Within AMSET without the carriers' screening of phonons (r2SCAN's bands fitted to HSE06's, with spin-orbit coupling), Zr$_3$Y$_4$O$_{12}$ (space group #2) is found to have a POP share of the total electron scattering rate at 900 K (pure crystal) of 98 %, an AMSET n-type PF_best/PF_worst at 900 K and the optimal doping for the best axis of 2.2, a maximum n-type power factor along the best axis at 900 K (AMSET) of 2.0 μW/(cm K²), an electron conductivity σ$_n$ at 900 K (10¹⁹ electrons/cm³, AMSET) of 1 S/cm and a μ$_e$ (n = 10¹⁹ cm⁻³, 900 K, AMSET) of 1 cm²/Vs.
In$_5$TlS$_7$ (space group #11) was studied in AMSET without the carriers' screening of phonons (r2SCAN's bands fitted to HSE06's, with spin-orbit coupling), where its POP share of the total electron scattering rate at 900 K (pure crystal) equals 98 %, its AMSET n-type PF_best/PF_worst at 900 K and the optimal doping for the best axis equals 13.0, its maximum n-type power factor along the best axis at 900 K (AMSET) equals 15.4 μW/(cm K²), its electron conductivity σ$_n$ at 900 K (10¹⁹ electrons/cm³, AMSET) equals 14 S/cm and its μ$_e$ (n = 10¹⁹ cm⁻³, 900 K, AMSET) equals 8 cm²/Vs.
BeCdS$_2$ (space group #122) was studied in AMSET without the carriers' screening of phonons (r2SCAN's bands fitted to HSE06's, with spin-orbit coupling), where its POP share of the total electron scattering rate at 900 K (pure crystal) equals 97 %, its AMSET n-type PF_best/PF_worst at 900 K and the optimal doping for the best axis equals 1.6, its maximum n-type power factor along the best axis at 900 K (AMSET) equals 4.3 μW/(cm K²), its electron conductivity σ$_n$ at 900 K (10¹⁹ electrons/cm³, AMSET) equals 33 S/cm and its μ$_e$ (n = 10¹⁹ cm⁻³, 900 K, AMSET) equals 21 cm²/Vs.
Rb2Sn2O3 (space group I213) was studied in AMSET without the carriers' screening of phonons (r2SCAN's bands fitted to HSE06's, with spin-orbit coupling), where its POP share of the total electron scattering rate at 900 K (pure crystal) equals 99 %, its AMSET n-type PF_best/PF_worst at 900 K and the optimal doping for the best axis equals 1.0, its maximum n-type power factor along the best axis at 900 K (AMSET) equals 9.8 μW/(cm K²), its electron conductivity σ$_n$ at 900 K (10¹⁹ electrons/cm³, AMSET) equals 9 S/cm and its μ$_e$ (n = 10¹⁹ cm⁻³, 900 K, AMSET) equals 5 cm²/Vs.
Within AMSET without the carriers' screening of phonons (r2SCAN's bands fitted to HSE06's, with spin-orbit coupling), CuBe2GaTe4 (space group I-42m) is found to have a POP share of the total electron scattering rate at 900 K (pure crystal) of 97 %, an AMSET n-type PF_best/PF_worst at 900 K and the optimal doping for the best axis of 1.1, a maximum n-type power factor along the best axis at 900 K (AMSET) of 12.9 μW/(cm K²), an electron conductivity σ$_n$ at 900 K (10¹⁹ electrons/cm³, AMSET) of 85 S/cm and a μ$_e$ (n = 10¹⁹ cm⁻³, 900 K, AMSET) of 53 cm²/Vs.
Within AMSET without the carriers' screening of phonons (r2SCAN's bands fitted to HSE06's, with spin-orbit coupling), MgCaS$_2$ (space group #166) is found to have a POP share of the total electron scattering rate at 900 K (pure crystal) of 98 %, an AMSET n-type PF_best/PF_worst at 900 K and the optimal doping for the best axis of 1.2, a maximum n-type power factor along the best axis at 900 K (AMSET) of 11.0 μW/(cm K²), an electron conductivity σ$_n$ at 900 K (10¹⁹ electrons/cm³, AMSET) of 13 S/cm and a μ$_e$ (n = 10¹⁹ cm⁻³, 900 K, AMSET) of 8 cm²/Vs.
InLa$_3$O$_6$ (space group #36) was studied in AMSET without the carriers' screening of phonons (r2SCAN's bands fitted to HSE06's, with spin-orbit coupling), where its POP share of the total electron scattering rate at 900 K (pure crystal) equals 99 %, its AMSET n-type PF_best/PF_worst at 900 K and the optimal doping for the best axis equals 1.2, its maximum n-type power factor along the best axis at 900 K (AMSET) equals 1.9 μW/(cm K²), its electron conductivity σ$_n$ at 900 K (10¹⁹ electrons/cm³, AMSET) equals 7 S/cm and its μ$_e$ (n = 10¹⁹ cm⁻³, 900 K, AMSET) equals 5 cm²/Vs.
AlBiTeO$_6$ (space group #149) was studied in AMSET without the carriers' screening of phonons (r2SCAN's bands fitted to HSE06's, with spin-orbit coupling), where its POP share of the total electron scattering rate at 900 K (pure crystal) equals 97 %, its AMSET n-type PF_best/PF_worst at 900 K and the optimal doping for the best axis equals 1.6, its maximum n-type power factor along the best axis at 900 K (AMSET) equals 3.1 μW/(cm K²), its electron conductivity σ$_n$ at 900 K (10¹⁹ electrons/cm³, AMSET) equals 4 S/cm and its μ$_e$ (n = 10¹⁹ cm⁻³, 900 K, AMSET) equals 3 cm²/Vs.
Within AMSET without the carriers' screening of phonons (r2SCAN's bands fitted to HSE06's, with spin-orbit coupling), kyawthuite (bismuth antimonate) (space group #15) is found to have a POP share of the total electron scattering rate at 900 K (pure crystal) of 91 %, an AMSET n-type PF_best/PF_worst at 900 K and the optimal doping for the best axis of 9.4, a maximum n-type power factor along the best axis at 900 K (AMSET) of 5.7 μW/(cm K²), an electron conductivity σ$_n$ at 900 K (10¹⁹ electrons/cm³, AMSET) of 4 S/cm and a μ$_e$ (n = 10¹⁹ cm⁻³, 900 K, AMSET) of 3 cm²/Vs.
rocksalt indium nitride (space group #225) was studied in AMSET without the carriers' screening of phonons (r2SCAN's bands fitted to HSE06's, with spin-orbit coupling), where its POP share of the total electron scattering rate at 900 K (pure crystal) equals 99 %, its AMSET n-type PF_best/PF_worst at 900 K and the optimal doping for the best axis equals 1.0, its maximum n-type power factor along the best axis at 900 K (AMSET) equals 4.6 μW/(cm K²), its electron conductivity σ$_n$ at 900 K (10¹⁹ electrons/cm³, AMSET) equals 172 S/cm and its μ$_e$ (n = 10¹⁹ cm⁻³, 900 K, AMSET) equals 107 cm²/Vs.
Be$_4$Te$_3$Se (space group #115) was studied in AMSET without the carriers' screening of phonons (r2SCAN's bands fitted to HSE06's, with spin-orbit coupling), where its POP share of the total electron scattering rate at 900 K (pure crystal) equals 87 %, its AMSET n-type PF_best/PF_worst at 900 K and the optimal doping for the best axis equals 1.1, its maximum n-type power factor along the best axis at 900 K (AMSET) equals 28.2 μW/(cm K²), its electron conductivity σ$_n$ at 900 K (10¹⁹ electrons/cm³, AMSET) equals 53 S/cm and its μ$_e$ (n = 10¹⁹ cm⁻³, 900 K, AMSET) equals 33 cm²/Vs.
Cu$_2$Sr$_4$O$_7$ (space group #14) was studied in AMSET without the carriers' screening of phonons (r2SCAN's bands fitted to HSE06's, with spin-orbit coupling), where its POP share of the total electron scattering rate at 900 K (pure crystal) equals 98 %, its AMSET n-type PF_best/PF_worst at 900 K and the optimal doping for the best axis equals 2.7, its maximum n-type power factor along the best axis at 900 K (AMSET) equals 0.9 μW/(cm K²), its electron conductivity σ$_n$ at 900 K (10¹⁹ electrons/cm³, AMSET) equals 0.00 S/cm and its μ$_e$ (n = 10¹⁹ cm⁻³, 900 K, AMSET) equals 0.0 cm²/Vs.